r2SCAN meta-GGA gives the indium aluminum nitride InAl2N3 (I-4m2, #119) (at 10 GPa) a change in volume of -4.767 %.

r2SCAN meta-GGA predicts that Sc2Zr2CoNiZn2 (I4mm, #107) (at 8 GPa) has a change in volume of -6.309 %.

r2SCAN meta-GGA gives TiSi3C4 (P-4m2, #115) (at 4 GPa) a change in volume of -1.835 %.

r2SCAN meta-GGA gives ordered Sn1.5GeSi0.5N4 (R3m, #160) (at 6 GPa) a change in volume of -2.514 %.

HSE06 hybrid DFT gives GaB2NAs2 (P3m1) (at 3 GPa) a change in volume of -1.896 %.

HSE06 hybrid DFT gives ordered Cd0.2Zn0.8S0.6Te0.4 (R3m, #160) (at 4 GPa) a change in volume of -5.916 %.

r2SCAN meta-GGA predicts that TiTaCu intermetallic (P4/nmm, #129) (at 3 GPa) has a change in volume of -1.817 %.

r²SCAN+D3(BJ) predicts that the molybdenum bromide MoBr6 (P-31m, #162) (at 4.5 GPa) has a change in volume of -14.34 %.

DFT (PBEsol) gives MgPb2S2Se (I4/mmm, #139) (at 8 GPa) a change in volume of -10.37 %.

r2SCAN meta-GGA gives V2Sn intermetallic (I4/mmm, #139) (at 6 GPa) a change in volume of -3.432 %.

r2SCAN meta-GGA predicts that Sc2Co3Ga intermetallic (R-3m, #166) (at 2.5 GPa) has a change in volume of -1.564 %.

r2SCAN meta-GGA predicts that Nb2Ru intermetallic (P-3m1, #164) (at 4 GPa) has a change in volume of -1.676 %.